Within r2SCAN+rVV10, a single Ag adatom on Cu(110) under 1.5% of biaxial tension is found to have a shortest interatomic distance to Cu at the equilibrium adsorption site (lowest in energy) of 2.53 Å, an adatom z coordinate at its ground-state site, with the clean surface's topmost atom at z = 0 of 1.37 Å, a net atomic charge from Bader analysis at the most stable site of -0.07 e and an absolute Hirshfeld spin moment of the adatom at its most stable site of 0.00 Bohr magnetons.
Within DFT (r2SCAN), an In atom (bonded to 5 O; 3.52 Å from the defect) at an O vacancy holding one H (charge -1; as H on metal; the missing O was bonded to 2 In and 1 Ga; nearest metals In at 1.6 Å, In at 2.1 Å, Ga at 2.4 Å, Zn at 3.6 Å and In at 3.9 Å) in amorphous In-Ga-Zn oxide (In:Ga:Zn = 10:1:1) (remark: such values missed their lab check, which had only other elements; a learned potential made the glass; it may ionize in a larger cell; metals trap two of the electrons, and in HSE06 such forms are almost never as stable as charge +1) is found to have a ¹¹⁵In quadrupolar coupling constant C_Q of 288 MHz and an asymmetry parameter of the nuclear quadrupole interaction of 0.85.
Within HSE06 on r2SCAN geometries, SiGe:O (F-43m, N_O = 7.3×10²⁰ cm⁻³, 3.12% of Ge sites) (ordered alloy, periodic array of neutral dopants, at the undoped r2SCAN lattice, site symmetry mm2, no spin-orbit coupling) (remark: not checked against measurements; other states lie between the host-like edges) is found to have a calculated doped-minus-undoped band gap difference using the host-like band edges of 0.088 eV and a calculated doped-supercell band gap (filled to empty bands, sampled k-points) of 0.405 eV.
CH2CH2I* → CH2CHI* + H* on Pt(111) was studied in harmonic transition-state theory on RPBE//rev-vdW-DF2, where its log10 of the rate constant of the forward reaction in s⁻¹ at 200 °C equals 2.1, its log10 of the rate constant of the forward reaction in s⁻¹ at 300 °C equals 4.0, its log10 of the rate constant of the forward reaction in s⁻¹ at 400 °C equals 5.3 and its 300 °C reverse rate constant per site at unit coverages, log10(k/s⁻¹) equals 2.5.